## LuScMn4C4 (F222, #22), +2.4% biaxial strain in the (001) plane
HSE06 results
computed E_g: 0.00 eV

## Mg2TaSe3 (P-3m1)
PBEsol results
computed E_g: 0.00 eV

## MAX-phase niobium gallium carbide, +1.6% uniaxial strain along [11-20]
r²SCAN results
computed E_g: 0.00 eV

## SrSnTi2O6 (R3, #146)
evGW0@r²SCAN results
computed E_g: 4.24 eV

## C16H15 (P-1, #2), at 1 GPa
DD-RSH-CAM results
computed E_g: 2.29 eV

## K6Fe2O5 (Cm, #8), -0.8% uniaxial strain along [001]
HSE06 results
computed E_g: 2.71 eV

## Pb3Cd3SSe5 (P3m1, #156)
MGGAC results
computed E_g: 1.50 eV

## Ge6Si5C3 (Cm, #8), -1% uniaxial strain along [001]
PBEsol results
computed E_g: 0.00 eV

## B8 barium oxide, at 8 GPa
DD-PBE0 results
computed E_g: 4.16 eV
experiment: BaO (cubic, Fm-3m) at ambient pressure: band gap = 3.8 eV (300 K)

## Ba2Pd3O5 (Cmmm, #65), at 20 GPa
OFR2 results
computed E_g: 0.00 eV

## CsNa2Bi (R-3m, #166)
HSEsol results
computed E_g: 0.41 eV

## MnRh5Cu2 (I4/mmm), +1.6% biaxial strain in the (100) plane, other dimensions held
HSE06 results
computed E_g: 0.00 eV

## PdCoPt4 (Pmmm, #47), on the lattice of PdCoNi4
PBEsol results
computed E_g: 0.00 eV

## Pt3BiSb2 (Cmcm, #63)
SOGGA11 results
computed E_g: 0.00 eV

## Ir2B3 (P63/mmc, #194), on the lattice of Co2B3
r²SCAN results
computed E_g: 0.00 eV

## Ni3Sn2Sb (Cmcm, #63)
SCAN results
computed E_g: 0.00 eV

## La2Zn2Cu (C2/m, #12)
LDA results
computed E_g: 0.00 eV

## C8H6N2O2Te4 (P-1, #2), +1% biaxial strain in the (010) plane
HSE06+D3(BJ) results
computed E_g: 0.00 eV

## MgPb4S3Se2 (I4/mmm, #139)
r²SCAN+rVV10+SOC results
computed E_g: 0.66 eV

## KNaCdSnS4 (I-4, #82)
WC results
computed E_g: 1.94 eV

## PbZn7O8 (P3m1, #156), +4.5% biaxial strain in the (0001) plane
HSE06 results
computed E_g: 1.89 eV

## PtSe5SF2 (P1)
evGW@r²SCAN results
computed E_g: 2.01 eV

## ordered In0.4Ga0.6As0.8Sb0.2 (R3m, #160)
SOGGA11-X results
computed E_g: 1.54 eV

## BaMnAs2O8 (C2/m, #12)
vdW-DF-cx results
computed E_g: 0.67 eV

## ordered MgCo5As1.5P0.5 (C2, #5)
r²SCAN results
remark: doubtful: it relaxed to a cell whose proportions differ from the given one's by over 8%
computed E_g: 0.00 eV

## Hf2VSe4Te2 (C2/m), at 1.5 GPa
rev-vdW-DF2 results
computed E_g: 0.00 eV

## ZrPtSi (Pnma, #62), +2% uniaxial strain along [001], other dimensions held
r²SCAN results
computed E_g: 0.00 eV

## AgCdSbS4 (I-4), on the lattice of AgCdPS4
HSE06 results
computed E_g: 2.29 eV

## tetragonal zircon bismuth vanadate (I41/amd, #141), +1.5% uniaxial strain along [001]
TASK results
computed E_g: 3.22 eV

## B5AlN4P2 (R3)
r²SCAN0 results
computed E_g: 4.31 eV

## Au4Hg3 (Immm)
HSE06 results
remark: doubtful: it relaxed to a cell whose proportions differ from the given one's by over 8%
computed E_g: 0.00 eV

## TaNb4Ru5 (P2/m), at 5 GPa
LDA results
computed E_g: 0.00 eV